ordered Hf₀.₅Zr₀.₅O₂ (#7), pair made of the hydrogen interstitial and substitutional tungsten on the hafnium site, polar orthorhombic phase, Hf and Zr in alternate (001) planes, charge -2, spin 1/2, about C1 symmetry, nucleus: O with 2 Zr at 2.11 to 2.26 Å, 1 Hf at 2.27 Å and 1 W at 2.29 Å, 2.29 Å from the atom with the most spin; hybrid DFT (HSE06); principal component of A(¹⁷O) with the smallest absolute value -5.08 MHz; ¹⁷O HFC principal value Aii (second largest in magnitude) -5.80 MHz; ¹⁷O HFC principal value Aii (greatest in magnitude) -13.0 MHz; core-polarization contribution to the ¹⁷O isotropic hyperfine coupling constant 1.02 MHz
YAG (Y3Al5O12) (Ia-3d), Gd on Y's site, in the growth that favours it most, with chemical potentials relative to the elements of -8.15 eV for Gd and -8.43 eV for Y; r2SCAN with HSE06 band edges (remark: the guest's 4f shell is frozen; not checked against measurements); E_f(q = 0, EF = E_VBM) 0.01 eV; formation energy (EF = Eg/2) 0.01 eV
interstitial W in phosphosilicate glass, one P to every eight Si, charge +3, Fermi level at the gap centre, ⟨lowest-energy site⟩ averaged over the simulation cells; DD-PBE0 on r2SCAN geometries (remark: not checked against measurements; the glass is a bond-switching model; this method may prefer other sites); E_sol (ref. free W atom) -1.00 eV
hydrolysis of the Si–N bond in the SiCN cluster model SiF₃-NHCH₃ by H2O in aqueous solution, associative pathway in pure water, 3 extra explicit H2O; PBE0-D3(BJ)/SMD//B3LYP-D4 (remark: this method missed its lab check; a structure keeps a stray imaginary mode); ΔG(separated reactants → TS2) at 25 °C (H transfer) 14.2 kJ mol⁻¹
thermal ALD of TiSi₂ with TiBr₄ precursor followed by SiH₃CH₃ co-reactant on TiSi₂(021) (C49 phase, Si termination, a < c < b), doses: 10 Pa for 2 s then 100 Pa for 10 s, with 5 s purges; a mean-field microkinetic model on optB88-vdW//rev-vdW-DF2 (worse than guessing on published processes) (remark: this model missed its lab check; saturation is unsure, as dense layers rebuild the surface; no growth of TiSi2, with solid C favoured; that may be false, as this functional puts deposition too far uphill); net GPC (Si, 400 °C) 0.00 atoms/nm²; net GPC (Ti, 400 °C) 0.00 atoms/nm²
monoclinic HfO₂ (#14), pair made of substitutional scandium on the hafnium site and substitutional indium on the hafnium site, charge -1, spin 1/2, about C1 symmetry, nucleus: O with 2 Hf at 2.01 to 2.12 Å and 1 In at 2.11 Å, 2.93 Å from the atom with the most spin; hybrid DFT (HSE06) (remark: a lower, rearranged state exists); principal component of A(¹⁷O) with the smallest absolute value -0.18 MHz; ¹⁷O HFC principal value Aii (second largest in magnitude) -0.39 MHz; ¹⁷O HFC principal value Aii (greatest in magnitude) -15.5 MHz; core-polarization contribution to the ¹⁷O isotropic hyperfine coupling constant 4.06 MHz
HCO adsorbed on Ru(0001) precovered with 2.9 PF3 per nm², 1.02 nm² cell; r2SCAN+rVV10//rev-vdW-DF2 (remark: the same calculation in rev-vdW-DF2 missed its lab check on clean surfaces; an adsorbed state may be short-lived); adsorption energy relative to that on the clean surface (positive = destabilized) 0.01 eV
RuTi (#221), iron diffusion by exchange with a vacancy, occupying the Ru lattice site, associated with a missing Ru atom; PBEsol on r2SCAN geometries (remark: not checked against measurements); solute–vacancy binding energy (positive = attractive) 0.07 eV
CH₃NH₂* → CH₂NH₂* + H* on the Si-terminated Mo₅Si₃(110) surface; harmonic transition-state theory on RPBE//rev-vdW-DF2; log₁₀ of the forward rate constant kf (s⁻¹) at 200 °C 1.7; log₁₀ of the forward rate constant kf (s⁻¹) at 300 °C 3.5; log₁₀ of the forward rate constant kf (s⁻¹) at 400 °C 4.8; log10(k_rev/s⁻¹) at 300 °C, per site at unit coverages 3.1; log10 of the reaction probability per incident gas molecule at 300 °C -10.3
the reaction MoCp2Cl2* → MoCp2Cl* + Cl* on Mo(110) precovered with 1.7 (Cp) per nm², 1.75 nm² cell; harmonic transition-state theory on optB88-vdW//rev-vdW-DF2 (remark: the same calculation in rev-vdW-DF2 missed its lab check on clean surfaces' barriers; an adsorbed state may be short-lived; the path may rise further; only an estimate, as no saddle converged; may be too fast, as any rise to the separated fragments isn't counted; further bonds break past the saddle); log₁₀ of the forward rate constant kf (s⁻¹) at 200 °C 8.7; log₁₀ of the forward rate constant kf (s⁻¹) at 300 °C 9.4; log₁₀ of the forward rate constant kf (s⁻¹) at 400 °C 9.9
the gas-phase abstraction Al(CH3CH(CH3)O)(CH3)2 + NH2 → Al(CH3C(CH3)O)(CH3)2 + NH3; collision theory for hard spheres 5 Å across (remark: not checked against measurements; no saddle was found, and the real rate may be far lower); upper limit to log₁₀ k at 100 °C (high-pressure limit, k in cm³ molecule⁻¹ s⁻¹) -9.2; upper limit to log₁₀ k at 200 °C (high-pressure limit, k in cm³ molecule⁻¹ s⁻¹) -9.2; upper limit to log₁₀ k at 300 °C (high-pressure limit, k in cm³ molecule⁻¹ s⁻¹) -9.1; upper limit to log₁₀ k at 400 °C (high-pressure limit, k in cm³ molecule⁻¹ s⁻¹) -9.1
SiH₂I₂* → SiHI₂* + H* over Si-terminated tetragonal MoSi₂(112) in the presence of 1.8 C₆H₆ per nm², slab area 1.65 × 10⁻¹⁴ cm² per cell; optB88-vdW//rev-vdW-DF2 (remark: not checked against measurements; an adsorbed state may be short-lived); ΔEr (each adsorbed species calculated separately) -0.90 eV
solid NiCl₂ (R-3m), etch reaction NiCl2(s) + 2 CH3COOH(g) → Ni(CH3COO)2(g) + 2 HCl(g); rev-vdW-DF2//r2SCAN+rVV10 (remark: only r2SCAN+rVV10 has a lab check's verdict; a structure isn't fully relaxed; another spin state is close in energy); overall reaction energy per removed atom 1.98 eV
the aqueous cleavage of the Si-H bond of Si(SiH3)F2-H (a cluster model of silicon) by NH2O⁻, 3 further explicit waters, etchant at 1 mol/L, associative path; ωB97M-V/C-PCM//B3LYP-D4 (remark: this method missed its lab check; the change with temperature is unreliable); base-10 logarithm of the per-bond Eyring rate in s⁻¹ at 80 °C and an etchant concentration of 1 mol L⁻¹ 3.6
In-site vacancy near the interface of HfO₂ atop In-terminated InAs(001), 3.5 Å into the InAs from interface 2, the lower cation-terminated (001) face of InAs against HfO2, at a site bonded to 4 As, Fermi level at the VBM of InAs, against tetragonal In; hybrid DFT (HSE06) (remark: one site in one model; not converged with the cell's size; a hybrid's energy for a metal is a doubtful reference; not checked against measurements); ΔHf (q = -1) 3.15 eV
amorphous indium-gallium oxide (1:5 In:Ga), O atom (bonded to 3 Ga at 1.86 to 2.01 Å), sample 7, generated by quenching, no defect introduced; DFT (r2SCAN) (remark: such values missed their lab check; a learned potential made the glass); ¹⁷O NMR quadrupolar coupling parameter C_Q 6.58 MHz; asymmetry parameter η of the electric field gradient tensor 0.70
RuCl₄ on Ru/Si-terminated RuSi(110) (CsCl type) with 14.4 Si/nm² precoverage, slab area 0.97 × 10⁻¹⁴ cm² per cell; rev-vdW-DF2; minimum adsorbate–surface Ru–Si distance 2.41 Å; minimum adsorbate–surface Cl–Si distance 2.31 Å; longest Ru-Cl bond length in the adsorbate 2.41 Å
uncovered (111) face of iridium, band of the torsion of CH3 bonded to N (4 modes per cell) at the reacting site after the step Hf(NMe2)4 → Hf(NMe2)3* + NMe2*, computational cell 1.0 nm² in area; r2SCAN+rVV10 (remark: not checked against measurements; the product may have lower forms); absolute IR intensity A per cell (E-field perpendicular to the surface) 0.6 km/mol
amorphous In-Zn oxide (In:Zn = 1:5), metal atom (of those within 4 Å) whose 1s level changes most at interstitial H (charge +1); r2SCAN ΔSCF (remark: not checked against measurements; a learned potential made the glass; some sites include a lasting rearrangement of the glass); Zn 2p XPS BE shift variability between sites where the probed atom is Zn (1 SD, n = 25) 0.30 eV
rutile (TiO₂), pair made of the hydrogen interstitial and substitutional magnesium on the titanium site, charge 0, spin 1/2, about C1 symmetry, nucleus: O with 3 Ti at 1.93 to 1.99 Å, 2.72 Å from the atom with the most spin; PBEsol on HSE06 geometries (remark: this charge is never the stable one); isotropic hyperfine parameter a for ¹⁷O -5.32 MHz; axial component of the ¹⁷O hyperfine tensor, (A∥ − A_iso)/2 -7.27 MHz; CQ(¹⁷O) 1.05 MHz; site spin magnetisation (Voronoi-cell integration) 0.045 electrons
antipolar orthorhombic Pbca ZrO₂ with cation fractions of 3.12% lanthanum and 3.12% vanadium, relaxed lattice parameters and positions (zero stress), one Zr₃₀LaVO₆₄ SQS, no configurational averaging; DFT (PBEsol) (remark: not checked against measurements); total energy relative to the ferroelectric orthorhombic phase (Pca21) -5.8 meV per formula unit
Al-site-doped AlP (F-43m) with 7.6×10²⁰ Be atoms per cm³ (3.12% of that sublattice), neutral dopants arranged periodically, fixed undoped r2SCAN cell, without spin-orbit interaction; HSE06 on r2SCAN geometries (remark: not checked against measurements); E_VBM − EF of the pure host at equal hole concentration with a homogeneous compensating background charge 0.139 eV
monoclinic ZrO2 (P21/c), La on Zr's site next to Nb on Zr's site, charge +1, spin 1/2, about C1 symmetry, nucleus: La with 7 O at 2.31 to 2.43 Å, part of the defect, 4.39 Å from the atom with the most spin; DD-PBE0 on HSE06 geometries (remark: a lower, rearranged state exists); site spin magnetisation (Voronoi-cell integration) 0.023 electrons
gas-phase ligand exchange Zr(N(CH3)2)4 + Zn(C2H5)2 → Zr(N(CH3)2)3(C2H5) + Zn(N(CH3)2)(C2H5); collision-limit rate theory on r2SCAN-D4//ωB97X-D3(BJ) (remark: not checked against measurements; no saddle was found, and the real rate may be far lower); upper limit to log₁₀ k at 100 °C (high-pressure limit, k in cm³ molecule⁻¹ s⁻¹) -18.7; upper limit to log₁₀ k at 200 °C (high-pressure limit, k in cm³ molecule⁻¹ s⁻¹) -16.6; upper limit to log₁₀ k at 300 °C (high-pressure limit, k in cm³ molecule⁻¹ s⁻¹) -15.1; upper limit to log₁₀ k at 400 °C (high-pressure limit, k in cm³ molecule⁻¹ s⁻¹) -14.1
aqueous cleavage of the Si-N bond of Si(SiH3)2(NH2)-NHSiH3 (a cluster model of silicon-rich nitride) by water (helped by H3PO4), explicit solvation by 3 further H2O, 1 mol dm⁻³ etchant, by an associative mechanism; ωB97M-V/SMD//B3LYP-D4 (remark: this method missed its lab check; no saddle was found, so a constrained structure stands in for it); electronic energy of the first transition state (Si-O bond formation) relative to the separated reactants -46.6 kJ mol⁻¹; ΔEel of the sixth saddle point vs. separated reactants, Si-N breaks -76.8 kJ mol⁻¹
near-interfacial O_i defect in an a-HfO₂/a-In₃GaZn₂O₈ stack, a-In₃GaZn₂O₈, distance to interface 2 = 4.3 Å, q = +2: bonds to 2 In + 2 Zn, q = -2: bonds to 3 In + 1 Zn; hybrid DFT (HSE06) (remark: one site in one model; the defect moves or rebonds away from this site); total spin moment in charge state +1 1 μ_B; minimum bond length at the O atom (O–Zn bond), charge state +1 1.901 Å; IAO partial charge on O (charge state +1) -1.05 e; largest Hirshfeld atomic magnetic moment, on O, in charge state +1 0.55 μ_B
zircon (ZrSiO₄), pair made of the hydrogen interstitial and substitutional yttrium on the zirconium site, charge -1, spin 1/2, about C1 symmetry, nucleus: O with 1 H at 0.98 Å, 1 Si at 1.68 Å, 1 Zr at 2.33 Å and 1 Y at 2.50 Å, 2.33 Å from the atom with the most spin; r2SCAN on HSE06 geometries (remark: this charge is never the stable one); CQ(¹⁷O) -6.33 MHz; site spin magnetisation (Voronoi-cell integration) 0.024 electrons
2H-CdS (P6₃mc) with Br substituting for 1.39% of the S, 2.8×10²⁰ cm⁻³, neutral dopants in a periodic supercell, lattice constants fixed at the undoped r2SCAN+rVV10 values, without SOC; DFT (r2SCAN) (remark: the same calculation in HSE06 missed its lab check); calculated energy gap change due to doping, between the band edges of host character -0.010 eV
Si (#227), substitutional Be on the Si site at the 90° Shockley partial dislocation, Burgers vector 1/6⟨112⟩, line along ⟨110⟩, glide plane (111), core structure: glide set, with the double-period reconstruction, one defect per 15.4 Å of line; dielectric-dependent r2SCAN hybrid on r2SCAN geometries (remark: the same calculation in r2SCAN missed its lab check); binding energy to the dislocation (positive = attractive) for a mid-gap Fermi level, charge state -1 at the core and -2 in the bulk 0.49 eV
clean Au(111) single-crystal surface, ordered monolayer of the amine C6H7N (R-NH2 → RNH2*, R = phenyl), molecules packed at 3.43 per nm², 1 to a cell; rev-vdW-DF2 (remark: this kind of calculation missed its lab check; such changes were mostly too negative; without the herringbone reconstruction); ΔWF upon coating -1.53 eV
N_O in amorphous In-Ga-Zn-O (In:Ga:Zn = 5:1:3), mean of the values at the individual sites; HISS (remark: a learned potential made the glass; not checked against measurements, and a related check on crystals missed; a single hole may be bound too weakly); effective Hubbard correlation energy U of the defect 0.13 eV
orthorhombic Pca2₁ Hf₀.₅Zr₀.₅O₂, (011) film, +3% biaxial strain, Hf₁₆Zr₁₆O₆₄ SQS cell, homogeneous polarization switching via the tetragonal phase; DFT (PBEsol) (remark: not checked against measurements; the tetragonal structure is distorted); ferroelectric switching barrier 51.7 meV per formula unit; half of the polarisation reversal 2P_s along the c-axis 44.8 μC/cm2